DFT results

At the r2SCAN+D3(BJ) level, Br on the O site (BrO) in orthorhombic HgO (on 1 of 16 sublattice sites) (remark: doubtful) shows an energy of substitution of 1.38 eV.
At the r2SCAN level, Ta on the Nb site (TaNb) in NbPt2Si3 (space group No. 26) (on 1 of 4 sublattice sites) shows an energy of substitution of 0.28 eV.
At the PBE level, Ge substituting for As in Mg6As2BiSb (space group Fmm2) (1 in 10) shows an energy of substitution of 1.30 eV.
At the PBE level, Sb on the S site (SbS) in HgS (space group No. 154) (on 1 of 12 sublattice sites) shows an energy of substitution of 1.22 eV.
At the PET-OMat-S (machine-learned potential) level, C on the N site (CN) (next to 3 Cr and 3 W) in W2MoCrN4 (space group No. 8) (on 1 of 12 sublattice sites) shows an energy of substitution of 0.33 eV.
At the PBE level, Sn on the Bi site (SnBi) (site 3 of 3) in Bi3AlO6 (space group No. 146) (on 1 of 9 sublattice sites) shows an energy of substitution of 0.34 eV.
At the MACE-MPA-0+D3(BJ) (machine-learned potential) level, Sn on the Al site (SnAl) in AlBNP (space group No. 156) (on 1 of 9 sublattice sites) shows an energy of substitution of 1.49 eV.
According to PBEsol, Pd substituting for Au in AuSb2 (space group Pa-3) (1 in 8) has an energy of substitution of -0.85 eV.
According to PBEsol, Zr on the Ta site (ZrTa) in TaMo (space group No. 221) (on 1 of 16 sublattice sites) has an energy of substitution of 0.59 eV.
At the PBE level, Sb on the Te site (SbTe) in Pt2S2SeTe (space group No. 6) (on 1 of 8 sublattice sites) (remark: doubtful: it includes the strain energy of another functional's geometry) shows an energy of substitution of 0.07 eV.
At the PET-OMat-S+D3(BJ) (machine-learned potential) level, As on the S site (AsS) in ordered HfS0.5Se1.5 (space group No. 156) (on 1 of 4 sublattice sites) shows an energy of substitution of 2.63 eV.
According to PET-OMat-S (machine-learned potential), Pb on the In site (PbIn) (site 4 of 4) in In2GaN3 (space group No. 156) (on 1 of 12 sublattice sites) has an energy of substitution of 1.89 eV.